DFT results

gaseous In(acnac)3, acnac: 4-methylamino-3-penten-2-onato by PBE0-D3(BJ) -> d_min(In-N), central atom to ligand 2.206 Å, longest In-N bond length, centre to ligand 2.231 Å, d_min(In-O), central atom to ligand 2.147 Å, longest In-O bond length, centre to ligand 2.181 Å, intrinsic atomic orbital (IAO) charge of the central In atom 1.20 e, q_Bader(In), central atom 1.96 e